First-principles data

gas-phase dissociative ionization e⁻ + Ni(allyl)(hfac) → Ni(hfac) + allyl⁺ + 2 e⁻, hfac: hexafluoroacetylacetonato; r²SCAN-D4//ωB97X-D3(BJ) (remark: not checked against measurements); thermochemical threshold at 0 K 11.18 eV
gas-phase ion-pair formation e⁻ + IrCp(N2) → IrCp⁻ + N2⁺ + e⁻; CCSD(T)//ωB97X-D3(BJ) (remark: not checked against measurements); thermochemical threshold at 0 K 15.75 eV
gas-phase dissociative ionization e⁻ + Ti(CH2tBu)Cl3 → TiCl3⁺ + CH2tBu + 2 e⁻; B2GP-PLYP-D3(BJ)//ωB97X-D3(BJ) (remark: not checked against measurements); thermochemical threshold at 0 K 11.07 eV
gas-phase dissociative electron attachment e⁻ + Ti(OMe)4(NHMe2) → Ti(OMe)4⁻ + HNMe2; PBE0-D3(BJ)//ωB97X-D3(BJ) (remark: not checked against measurements); thermochemical threshold at 0 K 0.23 eV
formation of the Fe(CO)3⁺/Br⁻ ion pair in electron collisions with free FeBr(CO)3 molecules; CCSD(T)//ωB97X-D3(BJ) (remark: not checked against measurements; some of this molecule's thresholds have a large triples correction; a ground state's spin is unsure); thermochemical threshold at 0 K 7.01 eV
gas-phase dissociative ionization e⁻ + BMe2(NiPr2) → BMe2 + NiPr2⁺ (rearranged) + 2 e⁻; PBE0-D3(BJ)//ωB97X-D3(BJ) (remark: not checked against measurements); thermochemical threshold at 0 K 9.55 eV
gas-phase dissociative electron attachment e⁻ + Al(CH2Ph)Cl2 → AlCl2 + CH2Ph⁻; CCSD(T)//ωB97X-D3(BJ) (remark: not checked against measurements); thermochemical threshold at 0 K 2.16 eV
gas-phase dissociative electron attachment e⁻ + MnCp(CO)(NH3) → MnCp(CO)⁻ + NH3; PBE0-D3(BJ)//ωB97X-D3(BJ) (remark: not checked against measurements; a ground state's spin is unsure); thermochemical threshold at 0 K -0.16 eV
gas-phase dissociative electron attachment e⁻ + SiF3(iPr-amd) → SiF3 + iPr-amd⁻, iPr-amd: N,N'-diisopropylacetamidinato; PBE0-D3(BJ)//ωB97X-D3(BJ) (remark: not checked against measurements); thermochemical threshold at 0 K 2.86 eV
gas-phase dissociative electron attachment e⁻ + NbF4(NHtBu) → NbF4 + NHtBu⁻; PBE0-D3(BJ)//ωB97X-D3(BJ) (remark: not checked against measurements); thermochemical threshold at 0 K 2.62 eV
gas-phase dissociative ionization e⁻ + Zr(SiMe3)(OMe)3 → Zr(SiMe3)(OMe)2 + OCH3⁺ (rearranged) + 2 e⁻; B2GP-PLYP-D3(BJ)//ωB97X-D3(BJ) (remark: not checked against measurements); thermochemical threshold at 0 K 12.49 eV
the gas-phase dissociative electron attachment e⁻ + GeH3(OtBu) → GeH2(OtBu)⁻ + H; CCSD(T)//ωB97X-D3(BJ) (remark: not checked against measurements); thermochemical threshold at 0 K 1.73 eV